DFT results

Calculations on Sc3AlN4 in R-3m with DFT-r2SCAN yield a Hill shear modulus of 157.9 GPa, a Young's modulus (Voigt–Reuss–Hill average) of 383.4 GPa, a C11 of 446.4 GPa, a C12 of 126.7 GPa and a C13 of 93.85 GPa.